When P diffusion in fcc Cu (bulk) is calculated with PBEsol (remark: the same calculation in r2SCAN missed its lab check), the migration barrier of the pair of substitutional P and a vacancy on Cu sites is 0.63 eV and the migration barrier of the P interstitial or interstitialcy is 0.64 eV.